CuAl3As2S2 (#115), fixed CuAl3As2Se2 cell by DFT-r2SCAN → modulus of rigidity (Hill average) 39.03 GPa, isotropic Young's modulus in the Voigt–Reuss–Hill (VRH) scheme 94.96 GPa, c11 122.6 GPa, c12 13.53 GPa, c13 35.61 GPa
Os2Ni9As (#123) by PET-OMat-S (machine-learned potential) → modulus of rigidity (Hill average) 63.11 GPa, isotropic Young's modulus in the Voigt–Reuss–Hill (VRH) scheme 172.0 GPa, c11 262.3 GPa, c12 194.8 GPa, c13 177.2 GPa, c33 256.8 GPa
Cu7Au (P-6m2) by GFN1-xTB (tight binding) → modulus of rigidity (Hill average) 20.06 GPa, isotropic Young's modulus in the Voigt–Reuss–Hill (VRH) scheme 55.57 GPa, c11 110.5 GPa, c12 70.28 GPa, c13 63.36 GPa, c33 112.4 GPa
Ag2MnSnS4 (#82) by DFT-r2SCAN → modulus of rigidity (Hill average) 14.10 GPa, isotropic Young's modulus in the Voigt–Reuss–Hill (VRH) scheme 39.13 GPa, max. atomic spin moment ms 4.312 Bohr magnetons, ν (Hill average) 0.387, speed of sound (longitudinal, polycrystalline) 4.100 km s⁻¹, aggregate shear-wave velocity VS 1.760 km s⁻¹
V3WC4 (#123) by GFN1-xTB (tight binding) → modulus of rigidity (Hill average) 139.7 GPa, isotropic Young's modulus in the Voigt–Reuss–Hill (VRH) scheme 358.7 GPa, c11 475.1 GPa, c12 231.9 GPa, c13 123.6 GPa, c33 575.8 GPa
Zr2CrIr2CuGa2 (#115) by MACE-MPA-0 (machine-learned potential) → modulus of rigidity (Hill average) 22.96 GPa, isotropic Young's modulus in the Voigt–Reuss–Hill (VRH) scheme 65.97 GPa, c11 253.2 GPa, c12 106.2 GPa, c13 156.8 GPa, c33 214.9 GPa
TiCr2Pd9 (P4/mmm) by MACE-MPA-0 (machine-learned potential) → modulus of rigidity (Hill average) 75.64 GPa, isotropic Young's modulus in the Voigt–Reuss–Hill (VRH) scheme 195.9 GPa, c11 230.8 GPa, c12 129.4 GPa, c13 123.5 GPa, c33 220.6 GPa
Y6Ga2N (Fm-3m) by MACE-MPA-0 (machine-learned potential) → modulus of rigidity (Hill average) 38.23 GPa, isotropic Young's modulus in the Voigt–Reuss–Hill (VRH) scheme 96.13 GPa, c11 104.2 GPa, c12 46.92 GPa, c44 46.35 GPa, ν (Hill average) 0.257
Ga2Te3 (#44) by CHGNet 0.3.0 (machine-learned potential) → modulus of rigidity (Hill average) 2.13 GPa, isotropic Young's modulus in the Voigt–Reuss–Hill (VRH) scheme 6.12 GPa, ν (Hill average) 0.436, speed of sound (longitudinal, polycrystalline) 1.848 km s⁻¹, aggregate shear-wave velocity VS 0.623 km s⁻¹, θD from elastic constants 66.74 K [expt.: Ga2Te3 (zinc-blende, F-43m): Debye temperature = 245 K (polycrystal, from elastic constants, sound velocities)]
Ba2SbBr (#166), fixed Ba2BiBr cell by PBEsol+D3(BJ) (remark: doubtful: it relaxed to a cell whose proportions differ from the given one's by over 8%) → modulus of rigidity (Hill average) 13.42 GPa, isotropic Young's modulus in the Voigt–Reuss–Hill (VRH) scheme 33.94 GPa, c11 61.97 GPa, c12 18.32 GPa, c13 25.66 GPa
Lu6Ga2N (#225) by MACE-MPA-0 (machine-learned potential) → modulus of rigidity (Hill average) 32.86 GPa, isotropic Young's modulus in the Voigt–Reuss–Hill (VRH) scheme 83.37 GPa, c11 95.42 GPa, c12 42.31 GPa, c44 37.89 GPa, ν (Hill average) 0.269
Sr2Hg2InGa5 (#5) by PET-OMat-S (machine-learned potential) → modulus of rigidity (Hill average) 12.51 GPa, isotropic Young's modulus in the Voigt–Reuss–Hill (VRH) scheme 33.91 GPa, ν (Hill average) 0.356, speed of sound (longitudinal, polycrystalline) 2.815 km s⁻¹, aggregate shear-wave velocity VS 1.333 km s⁻¹, θD from elastic constants 153.7 K
YIr3Si2 (#191) by PET-OMat-S (machine-learned potential) → modulus of rigidity (Hill average) 110.8 GPa, isotropic Young's modulus in the Voigt–Reuss–Hill (VRH) scheme 281.4 GPa, c11 345.3 GPa, c12 96.97 GPa, c13 139.2 GPa, c33 410.2 GPa
Li2MgSnTe4 (#82) by WC → modulus of rigidity (Hill average) 8.62 GPa, isotropic Young's modulus in the Voigt–Reuss–Hill (VRH) scheme 23.24 GPa, c11 31.97 GPa, c12 19.62 GPa, c13 23.18 GPa
LaSb (#123) by DFT-PBEsol → modulus of rigidity (Hill average) 20.09 GPa, isotropic Young's modulus in the Voigt–Reuss–Hill (VRH) scheme 54.48 GPa, c11 122.7 GPa, c12 41.11 GPa, c13 34.33 GPa, c33 105.3 GPa
CoFe2Ni9 (#123) by MACE-MPA-0 (machine-learned potential) → modulus of rigidity (Hill average) 104.5 GPa, isotropic Young's modulus in the Voigt–Reuss–Hill (VRH) scheme 269.4 GPa, c11 307.8 GPa, c12 166.8 GPa, c13 166.2 GPa, c33 307.0 GPa
BaSrMgH6 (#156) by N12 → modulus of rigidity (Hill average) 36.21 GPa, isotropic Young's modulus in the Voigt–Reuss–Hill (VRH) scheme 84.93 GPa, c11 96.22 GPa, c12 14.62 GPa, c13 21.41 GPa
Sn2VTe4 (P-1) by PET-OMat-S (machine-learned potential) → modulus of rigidity (Hill average) 15.48 GPa, isotropic Young's modulus in the Voigt–Reuss–Hill (VRH) scheme 41.17 GPa, max. Γ phonon freq. (computed cell) 194.0 cm^-1, ν (Hill average) 0.330, speed of sound (longitudinal, polycrystalline) 3.111 km s⁻¹, aggregate shear-wave velocity VS 1.568 km s⁻¹
MgHg2WN4 (#121) by PET-MAD-S 1.6 (machine-learned potential) → modulus of rigidity (Hill average) 35.58 GPa, isotropic Young's modulus in the Voigt–Reuss–Hill (VRH) scheme 96.17 GPa, c11 144.9 GPa, c12 87.58 GPa, c13 89.71 GPa, c33 147.8 GPa
WPdNi6 (#123) by PET-OMat-S (machine-learned potential) → modulus of rigidity (Hill average) 84.91 GPa, isotropic Young's modulus in the Voigt–Reuss–Hill (VRH) scheme 223.7 GPa, c11 277.3 GPa, c12 167.8 GPa, c13 167.5 GPa, c33 272.4 GPa
MgCdRh8Zn4Sn2 (#139), fixed MgCdRh8Zn4Ge2 cell by SevenNet-l3i5 (machine-learned potential) → modulus of rigidity (Hill average) 46.58 GPa, isotropic Young's modulus in the Voigt–Reuss–Hill (VRH) scheme 130.6 GPa, c11 256.5 GPa, c12 203.2 GPa, c13 210.0 GPa, c33 237.2 GPa
PtSe2O8 (#12) by rev-vdW-DF2 → modulus of rigidity (Hill average) 7.03 GPa, isotropic Young's modulus in the Voigt–Reuss–Hill (VRH) scheme 19.02 GPa, ν (Hill average) 0.352
FePd2Au (#166) by EAM (force field) → modulus of rigidity (Hill average) 44.79 GPa, isotropic Young's modulus in the Voigt–Reuss–Hill (VRH) scheme 123.7 GPa, c11 252.4 GPa, c12 144.7 GPa, c13 128.0 GPa, c33 255.4 GPa
Ni5Si3 (#65) by PET-OMat-S (machine-learned potential) → modulus of rigidity (Hill average) 66.96 GPa, isotropic Young's modulus in the Voigt–Reuss–Hill (VRH) scheme 180.7 GPa, ν (Hill average) 0.349, speed of sound (longitudinal, polycrystalline) 6.359 km s⁻¹, aggregate shear-wave velocity VS 3.061 km s⁻¹, θD from elastic constants 461.1 K [expt.: Ni5Si3 (phase not stated): Young's modulus = 176.58 GPa]